DFT results

Formula, Symmetry, System, Functional, Remark, Result
KSnH, P21/m, -, HLE17, -, hole mass (harmonic mean over directions) 0.676 m_e
BeGa2N4Si, I-42m, -, LDA, -, hole mass (harmonic mean over directions) 0.550 m_e
RbCdIrI2Br2Cl2, P1, -, r2SCAN, doubtful, hole mass (harmonic mean over directions) 2.203 m_e
Ge5N8Si, R-3m, -, GLLB-SC, doubtful, hole mass (harmonic mean over directions) 1.105 m_e
Hg2LiS2Se2Tl, C2, -, r2SCAN, -, hole mass (harmonic mean over directions) 0.218 m_e; highest zone-centre vibration of the computed cell 372.9 cm⁻¹; energy of mixing from LiHg2TlS4 and LiHg2TlSe4 in the I-42m structure 1.578 meV/atom
TlGeGaF6, P3, -, PBEsol, doubtful, hole mass (harmonic mean over directions) 4.757 m_e
scandium gold oxide ScAuO2, P63/mmc, "biaxial ε_∥ = -1%, (0001) plane", PBEsol, -, "hole mass (harmonic mean over directions) 0.573 m_e; energy relative to the unstrained cell 2.004 meV/atom; mean in-plane stress, positive in tension -2.227 GPa"
BaO8P2Si, C2/m, -, optB86b-vdW, doubtful, hole mass (harmonic mean over directions) 2.106 m_e
silver zinc iodide AgZn2I5, P1, -, rev-vdW-DF2, doubtful, hole mass (harmonic mean over directions) 2.390 m_e
F6GeScTl, P312, -, MGGAC, -, hole mass (harmonic mean over directions) 2.189 m_e
GeSeSnTe, R3m, -, WC, -, hole mass (harmonic mean over directions) 0.210 m_e
I3Mg3P, Pm, -, SCAN, doubtful, hole mass (harmonic mean over directions) 0.693 m_e
BeSb4Si2Zn, I-4, -, PBEsol, -, hole mass (harmonic mean over directions) 0.144 m_e; shear modulus (Hill average) 36.43 GPa; Young's modulus (Hill average) 90.75 GPa; elastic constant C11 93.81 GPa; elastic constant C12 42.38 GPa
Be5Se2Te3, I-4m2, -, MS2, -, hole mass (harmonic mean over directions) 0.359 m_e
AsBaBiO6, P312, -, r2SCAN, doubtful, hole mass (harmonic mean over directions) 5.720 m_e
cesium rubidium oxide CsRbO2, Imm2, -, mBJ, -, hole mass (harmonic mean over directions) 2.646 m_e
cadmium hafnium nitride CdHfN2, R-3m, -, revTPSS, doubtful, hole mass (harmonic mean over directions) 0.588 m_e
barium zinc oxide BaZn2O3, Immm, -, r2SCAN, -, hole mass (harmonic mean over directions) 0.939 m_e
KSSeY, R3m, -, TASK, -, hole mass (harmonic mean over directions) 0.657 m_e
CdHgS2Te4Zn4, C222, -, PBEsol, -, hole mass (harmonic mean over directions) 0.134 m_e; shear modulus (Hill average) 20.71 GPa; Young's modulus (Hill average) 55.05 GPa; highest zone-centre vibration of the computed cell 253.3 cm⁻¹; energy of mixing from CdZn2STe2 and HgZn2STe2 in the I-4m2 structure 0.004 meV/atom; Poisson's ratio (Hill average) 0.329
Y2CS, P63/mmc, -, mBEEF, -, hole mass (harmonic mean over directions) 0.430 m_e
H2RbSi, C2, -, PBEsol, -, hole mass (harmonic mean over directions) 2.160 m_e; shear modulus (Hill average) 2.75 GPa; Young's modulus (Hill average) 7.55 GPa; Poisson's ratio (Hill average) 0.375; longitudinal speed of sound in a polycrystal 2.568 km/s
MgHg2S3, Imm2, -, PBEsol, -, hole mass (harmonic mean over directions) 0.215 m_e; shear modulus (Hill average) 16.30 GPa; Young's modulus (Hill average) 44.77 GPa; Poisson's ratio (Hill average) 0.373; longitudinal speed of sound in a polycrystal 3.688 km/s
zinc thorium bromide ZnThBr6, C2/m, -, rVV10, -, hole mass (harmonic mean over directions) 1.534 m_e; shear modulus (Hill average) 9.85 GPa; Young's modulus (Hill average) 25.48 GPa; Poisson's ratio (Hill average) 0.293